Simulation summary

Within TASK, BeMg2CdTe4 in P-42m is found to have a hole effective mass m_h* harmonically averaged over directions of 0.503 m₀.
hexagonal ordered Si₀.₅Ge₀.₅ in P6₃mc was studied in PBE0-1/3, where its calculated direct gap E_g,dir equals 2.433 eV.